Hf5Cu3 [P4/mmm] was studied in r²SCAN, where its lattice constant a equals 3.157 Å and its lattice constant c equals 14.51 Å.
Within GAM, Si$_{2}$TiZr$_{2}$ [No. 127] is found to have a density of states within about 0.2 eV of the Fermi level of 0.921 states/eV per atom.
Within EAM (force field), the (001) surface of Ti6MoCo5 [Immm] (18.8 Å film) is found to have a surface energy of 1.63 J/m2.
The (0001) surface of hafnium digermanide (HfGe$_{2}$) [No. 180] (7.0 Å film) was studied in GGA-PBEsol, where its work function equals 3.89 eV.
AlGaPd [No. 107] was studied in SevenNet-l3i5 (machine-learned potential) (remark: without LO-TO splitting), where its highest zone-center phonon frequency equals 296 cm-1.
Within HSE, CoCrILiO$_{6}$ [No. 146] (remark: doubtful: it includes the strain energy of another functional's geometry) is found to have a formation energy of -1.23 eV/atom.
The point defect Pt$_{\mathrm{Ir}}$ in InIr$_{4}$Se$_{8}$ [No. 119] (1 in 8) was studied in r2SCAN+SOC, where its density of states within about 0.4 eV of the Fermi level equals 0.374 states/eV per atom.
Within GGA-PBEsol, a (010)-oriented Cu$_{4}$Y$_{3}$Zn$_{2}$ surface [No. 12] (6.4 Å film) is found to have a work function of 3.74 eV.